First-principles data

Ag₃Br₅ [C2/m, #12]
functional: r²SCAN
mean distance from Br to its 2 nearest neighbours: 2.621 Å

HfZrIBr3Cl2 [P1]
functional: r2SCAN+D3(BJ)
mean distance from Br to its 2 nearest neighbours: 2.687 Å

cesium lead iodide dibromide (CsPbIBr₂) [Cmc2₁, #36]
functional: r²SCAN
mean distance from Br to its 2 nearest neighbours: 3.068 Å

ordered PtI₀.₇₅Br₂.₂₅ [P1, #1]
functional: r²SCAN
mean distance from Br to its 2 nearest neighbours: 2.622 Å

SrPb2O2BrCl [P-1]
functional: r2SCAN+rVV10
mean distance from Br to its 2 nearest neighbours: 3.011 Å

Rb₄IBr₃F₄ [Amm2, #38]
functional: HSE
mean distance from Br to its 2 nearest neighbours: 2.514 Å